First-principles data

PET-OMAD-S (machine-learned potential) predicts that orthorhombic Ti2WCN2 (space group Imm2) (remark: without LO-TO splitting) has a top optical phonon of 740 cm⁻¹.
DFT (PBEsol) predicts that tetragonal FeRu (space group P4/nmm) (+1.5% biaxial strain in the (001) plane) has a net moment of 1.08 μB per atom.
HSE06@PBE predicts that trigonal PbBi2Sb2Te7 (space group P3m1) (remark: doubtful: the step to a band edge, which was taken from another method's bands, may not hold here) has a calculated smallest direct gap of 0.393 eV.
MACE-MPA-0 (machine-learned potential) gives tetragonal Na2SbNbO6 (space group P4/mmm) a volume of 12.6 Å³ per atom.
PW91 gives rhombohedral Ba2Au3Sb3O8 (space group R32) (at 7.5 GPa) a volume of 15.7 Å³ per atom.
PBE+SOC gives trigonal HfTiCN (space group P3m1) (remark: doubtful: it includes the strain energy of another functional's geometry) an energy of formation of -1.14 eV per atom.
hybrid DFT (HSE06) gives Mg2CdHgTe4 (space group Cm) a calculated band gap of 1.81 eV.
r²SCAN+rVV10 gives WMo3O12 (space group Pm) (+1% biaxial strain in the (001) plane) a hole mass (harmonic mean over directions) of 1.782 m_e.
GFN1-xTB (tight binding) gives PbSi5C6 (space group P3m1) a lowest optical phonon at the zone centre (negative if imaginary) of 70.69 cm⁻¹.
MACE-MPA-0 (machine-learned potential) gives tetragonal Sr2RuSnO6 (space group I4/m) a volume of 13.2 Å³ per atom.
DFT (LDA) predicts that cubic Mg3CdO4 (space group Pm-3m) has a bulk modulus of 168 GPa.
DFT (r2SCAN) gives monoclinic TaNSe (space group P21/c) a density of states within about 0.4 eV of the Fermi level of 0.111 states/eV per atom.
DFT (PBEsol) gives cubic MnPtP (space group F-43m) a density of 9.676 g/cm³, a mean distance to the nearest neighbour of 2.502 Å, a lattice constant a of 5.778 Å and a mean distance from the P site to its 4 nearest neighbours of 2.502 Å.
DFT (PBEsol) predicts that monoclinic In5GaSbAs5 (space group Cm) has a volume of 28.3 Å³ per atom.
DFT (PBE) gives monoclinic Hf3SiGe2O12 (space group P2) an energy of formation of -2.64 eV per atom.
DFT (PBE) predicts that a 2D slab of CoIrCl6 (+0.75% biaxial strain in its plane) has an ionization potential of 6.34 eV.